According to r2SCAN on r2SCAN+rVV10 geometries, an N atom (in C4H12N2Si; bonded to 2 C and Si; N-C 1.38 to 1.45 Å, N-Si 1.75 Å) of the adsorbed product of the step N-SiH(NMe2)2* + H → N-SiH(NMe2)(NMeCH2)* + H2 (earlier: SiH(NMe2)3 binds at N-H and loses NMe2 as HNMe2) on NH₂/NH-terminated β-Si₃N₄(0001) with 6.0 NH₂ nm⁻² and 6.0 NH nm⁻² (coverage = 0.67/nm2) (remark: the product may have lower forms) has a N Bader charge (ground state) of -1.58 e, a Bader charge on core-ionised N, counting the hole's positive charge of -1.35 e, a N local magnetic moment (spin part, ground state) of 0.13 μ_B, a local spin moment ms(N) with the core hole present of 0.07 μ_B and an adsorbate's uptake of Bader electrons in response to core ionisation (overstates the charge transfer) of 0.11. According to r2SCAN on r2SCAN+rVV10 geometries, an N atom (bonded to 2 C and Zr; one of 2 alike) of intact adsorbed Zr(NMe2)4 on ZrO₂(1̄11) (monoclinic, hydroxylated, bridging OH at 4.5 nm⁻²) (coverage = 0.75/nm2) (remark: a bond of the surface opens) has a N Bader charge (ground state) of -1.27 e, a Bader charge on core-ionised N, counting the hole's positive charge of -1.21 e, an adsorbate's uptake of Bader electrons in response to core ionisation (overstates the charge transfer) of 0.20 and a full span of initial-state N 1s XPS shifts within the set of like atoms (highest − lowest) of 0.16 eV. At the r2SCAN on r2SCAN+rVV10 geometries level, an N atom (in C9H17N2Zr; bonded to 2 C and Zr, and to Ga of the surface) of the adsorbed product of the step O-H* + ZrCp(NMe2)3 → O-Zr(C5H5)(NMe2)2* + HNMe2 on hydroxylated β-Ga₂O₃(010) at a terminal OH coverage of 5.8 nm⁻² and a bridging OH coverage of 5.8 nm⁻² (coverage = 0.73/nm2) (remark: the product may have lower forms) shows a N Bader charge (ground state) of -1.25 e, a Bader charge on core-ionised N, counting the hole's positive charge of -1.19 e and an adsorbate's uptake of Bader electrons in response to core ionisation (overstates the charge transfer) of 0.25. According to r2SCAN, a Hf–B defect pair (Hf_Al–B_Al) in wurtzite AlN (P6₃mc) (q = +1) has a net Bader charge of one nitrogen atom located 3.3 Å from the centre of the defect of -2.39 e, a net Bader charge of one aluminum atom located 3.4 Å from the centre of the defect of 2.40 e, a net Bader charge of one nitrogen atom located 3.5 Å from the centre of the defect of -2.19 e, an avg. Bader charge (3 Al sites, 4.0 Å from defect center) of 2.40 e and a net Bader charge of one aluminum atom located 4.5 Å from the centre of the defect of 2.40 e.